Simulation summary

Ag (Fm-3m, No. 225) (under [110] uniaxial tensile stress) was studied in DFT-r2SCAN (remark: this method missed its lab check), where its tensile σ_ideal (first true-stress peak) equals 2.67 GPa and its σ_ideal/E equals 0.035.

wurtzite AlN with 2.08% Ca on the cation sublattice and 2.08% O on the anion sublattice (cell and ions relaxed to zero stress, one Al47CaN47O SQS cell, single ferroelectric domain) was studied in r2SCAN+rVV10, where its e33 (clamped-ion) equals -0.42 C/m², its e33^int equals 1.97 C/m² and its elastic stiffness coefficient C33, clamped-ion contribution equals 460 GPa.

Within CCSD(T)//ωB97X-D3(BJ), the gas-phase dissociative electron attachment e⁻ + TaHF3 → TaHF2 + F⁻ (remark: not checked against measurements; a ground state's spin is unsure) is found to have a thermodynamic energy threshold E_thr at 0 K of 2.64 eV.

Si nitride Si-N bond cleavage by OH⁻ (Si(NH2)2F-NHSiH3 cluster, aqueous phase) (1 further explicit water, etchant at 1 mol/L, associative path) was studied in PBE0-D3(BJ)/SMD//B3LYP-D4 (remark: this method missed its lab check; the change with temperature is unreliable; with so few waters the separated reactants lie too high, so the etchant seems too reactive; ωB97M-V's Si-N barriers are far below those from measured etch rates), where its log10 of the pseudo-first-order Eyring rate constant per bond in s⁻¹ at 80 °C and 1 mol/L etchant equals 5.4.

Within ωB97M-V//ωB97X-D3(BJ), the gas-phase dissociation SnMe2(OH)2⁺ → SnMe2(OH)⁺ + OH (remark: not checked against measurements) is found to have a dissociation energy at 0 K of 1.10 eV.

The reaction Si-H + H2S → Si-SH + H2 of one molecule with one Si-H bond in amorphous hydrogenated silicon nitride (SiN:H) with 20 atomic percent hydrogen (simulation cell Si44N62H26) (cleavage of one 1.47 Å bond chosen for a low-lying transition state, between an attacked Si bonded to 1 H and 3 N and a leaving H bonded to 1 Si) was studied in PBE0-D3(BJ) on r2SCAN+rVV10 geometries (remark: not checked against measurements; the glass is a bond-switching model), where its insertion energy of the intact molecule from the gas phase to a site beside the bond in the empty glass equals -0.80 eV.

A tungsten substitutional on hafnium in monoclinic HfO2 (charge -2, spin 1, about C1 symmetry, nucleus: W with 6 O at 2.03 to 2.36 Å, part of the defect and with the most spin) was studied in DD-PBE0 on HSE06 geometries (remark: transition-metal guests' couplings missed their lab check; this charge is never the stable one; the orbital term is left out, and may be large; the isotropic part lacks core polarization), where its axial hyperfine parameter b for ¹⁸³W (with A∥ = a + 2b) equals 6.86 MHz.

Within harmonic transition-state theory on optB88-vdW//rev-vdW-DF2, *CH3CH(CH3)OH → *CH3CH(CH3)O + *H over Mo(110) (remark: the same calculation in rev-vdW-DF2 missed its lab check on barriers) is found to have a log10 k_fwd (s⁻¹) at 200 °C of 11.5, a log10 k_fwd (s⁻¹) at 300 °C of 11.8, a log10 k_fwd (s⁻¹) at 400 °C of 12.0, a 300 °C reverse rate constant per site at unit coverages, log10(k/s⁻¹) of -2.9 and a reactive sticking coefficient at 300 °C (log10) of 0.0.